Calculated properties

With r2SCAN, we obtain for w-MgS with a 180° domain wall on (213̄0) (IDB*-type boundary kinked every 2½ cells, advancing by displacement of its kinks, biaxially strained by +3% in the plane normal to the polar axis) (remark: not checked against measurements) a domain wall formation energy (DWE) of 70.6 mJ/m², a domain-wall migration barrier per unit area of 45.1 mJ/m² and a polarization change across the domain wall of 95.0 μC cm⁻².
With HSE06 on r²SCAN+rVV10 geometries, we obtain for the (101̄0)-oriented 180° wall in LiNbO₃ (R3c) (X DW, +3% biaxial strain ⊥ P_s) (remark: not checked against measurements; the cell's two walls differ) a domain wall formation energy (DWE) of 199.9 mJ/m² and a domain-wall migration barrier per unit area of 22.4 mJ/m².
Calculations on the 180° domain wall on (11-20) in wurtzite Al0.958La0.042N (the armchair inversion boundary, one random arrangement of 240 sites) with r²SCAN+rVV10 (remark: not checked against measurements) yield a domain wall formation energy (DWE) of 270 mJ/m² and a mean E_b for domain wall motion by one step, wall kept flat of 285 mJ/m².
Calculations on the 180° (010) wall between ferroelectric domains of Pca21 orthorhombic Hf₀.₈₈₉La₀.₀₅₆Ta₀.₀₅₆O₂ (tetragonal component conserved, polar layers matched across the boundary, one sample of random alloy disorder on 216 sites) with LDA on r²SCAN+rVV10 geometries (remark: not checked against measurements; a layer may have turned towards the monoclinic phase) yield a domain wall formation energy (DWE) of 370 mJ/m².
Calculations on the 180° domain wall on (11-20) in wurtzite InN (the armchair inversion boundary) with HSE06 on r²SCAN+rVV10 geometries (remark: not checked against measurements) yield a domain wall formation energy (DWE) of 233.9 mJ/m² and a domain-wall migration barrier per unit area of 210.0 mJ/m².
Calculations on the 180° (100) wall between ferroelectric domains of Pca21 orthorhombic HfO₂ (tetragonal mode not reversed, polar layers shifted ½ cell, strain ⊥ P: 0% along a, -1.5% along b) with LDA on r²SCAN+rVV10 geometries (remark: not checked against measurements) yield a domain wall formation energy (DWE) of 563.3 mJ/m² and a coherent domain-wall motion barrier per step, with O kept in its cation tetrahedron of 12.0 mJ/m².
Calculations on w-Ga₀.₉₃₃Sc₀.₀₆₇N with a 180° domain wall on (112̄0) (armchair domain wall, single random-alloy snapshot (240 sites)) with PBEsol on r²SCAN+rVV10 geometries (remark: not checked against measurements) yield a domain wall formation energy (DWE) of 335 mJ/m² and a mean E_b for domain wall motion by one step, wall kept flat of 285 mJ/m².
With LDA on r²SCAN+rVV10 geometries, we obtain for the head-to-tail 90° domain wall on (011) in polar orthorhombic (Pca21) ZrO2 (a twin that exchanges b and c, by the operation (a,c,b)) (remark: not checked against measurements) a domain wall formation energy (DWE) of 282.8 mJ/m² and a coherent domain-wall motion barrier per step, with O kept in its cation tetrahedron of 9.5 mJ/m².
Calculations on w-BN with a 180° domain wall on (213̄0) (IDB*-type boundary kinked every 2½ cells, advancing by displacement of its kinks, biaxially strained by -2% in the plane normal to the polar axis) with r2SCAN (remark: not checked against measurements) yield a domain wall formation energy (DWE) of 994.3 mJ/m², a domain-wall migration barrier per unit area of 653.3 mJ/m² and a polarization change across the domain wall of 439.2 μC cm⁻².
Calculations on the 180° domain wall on (31-40) in wurtzite ZnO (an IDB* with a kink every 3½ cells, whose step moves those kinks, at +3% biaxial strain across the polar axis) with r2SCAN (remark: not checked against measurements) yield a domain wall formation energy (DWE) of 147.1 mJ/m², a domain-wall migration barrier per unit area of 39.9 mJ/m² and a polarization change across the domain wall of 144.0 μC cm⁻².
With r²SCAN+rVV10, we obtain for w-Al₀.₇₅₀In₀.₂₅₀N with a 180° domain wall on (112̄0) (armchair domain wall, single random-alloy snapshot (240 sites)) (remark: not checked against measurements) a domain wall formation energy (DWE) of 311 mJ/m² and a mean E_b for domain wall motion by one step, wall kept flat of 291 mJ/m².
With LDA on r²SCAN+rVV10 geometries, we obtain for w-Al₀.₉₁₇Gd₀.₀₈₃N with a 180° domain wall on (112̄0) (armchair domain wall, single random-alloy snapshot (240 sites)) (remark: not checked against measurements) a domain wall formation energy (DWE) of 253 mJ/m² and a mean E_b for domain wall motion by one step, wall kept flat of 266 mJ/m².